First-principles data

When a neutral S atom on N's site in clean GaN(000-1) surface with gallium adatoms in a (2×2) arrangement (1.05 nm² cell) is calculated with r2SCAN+rVV10 (remark: the polar slab has an unscreened field; the reference has a trapped carrier, so it depends on that one's depth), the mean length of the S atom's bonds to the host (in the top atomic layer (a site that bears an adatom)) is 2.41 Å, the d̄(S–host), top layer, threefold site is 2.26 angstrom, the mean distance from S in the third atomic layer to its bonded host neighbours is 2.34 angstrom and the mean length of the S atom's bonds to the host in the fifth atomic layer is 2.27 angstrom.

We ran r2SCAN+rVV10 on a neutral S atom on Si's site in 2×1 reconstruction of the clean Si(001) surface (2.36 nm² cell) (remark: includes a rearrangement of the surface; the reference's carrier lies at the surface, so it depends on that one's depth) and found that its average length of the S–host bonds in the fourth atomic layer, directly beneath a dimer row is 2.21 angstrom.